AgPd₄Sr [F-43m, No. 216] by optB88-vdW -> density of states within about 0.2 eV of the Fermi level 0.652 states/eV per atom
rhombohedral BaBiO3 [R-3], -0.8% uniaxial strain along [0001] by rMS-RPBEl -> density of states within about 0.2 eV of the Fermi level 0.079 states/eV per atom, energy relative to the unstrained cell 0.498 meV/atom, uniaxial stress, positive in tension -0.967 GPa
AgNi₄Zr [F-43m, No. 216], ε_biax = +2.4% in the (001) plane by r²SCAN+SOC -> density of states within about 0.2 eV of the Fermi level 0.645 states/eV per atom, energy relative to the unstrained cell 13.39 meV/atom, mean in-plane stress, positive in tension 6.575 GPa
rock-salt GaP [Fm-3m] by TASK -> density of states within about 0.2 eV of the Fermi level 0.475 states/eV per atom, mean Fermi velocity 7.981 10⁵ m/s
VPd2Al [Fm-3m] by AM05 (remark: not the ground state) -> density of states within about 0.2 eV of the Fermi level 1.247 states/eV per atom, mean Fermi velocity 2.196 10⁵ m/s, spin polarisation near the Fermi level 49.46 %, elastic constant C11 175.0 GPa, elastic constant C12 177.5 GPa, elastic constant C44 95.59 GPa
ErFe₂Si₂ [I4/mmm, No. 139] by PBEsol+SOC (remark: doubtful) -> density of states within about 0.2 eV of the Fermi level 2.009 states/eV per atom
AlCo₅Ta₂ [C222, No. 21], +2.4% uniaxial strain parallel to [100] by OFR2 -> density of states within about 0.2 eV of the Fermi level 0.809 states/eV per atom, spin polarisation near the Fermi level -35.66 %, largest spin moment on one atom 1.258 μB
ReRuRhGe [F-43m] by HSE12 -> density of states within about 0.2 eV of the Fermi level 1.218 states/eV per atom, mean Fermi velocity 2.545 10⁵ m/s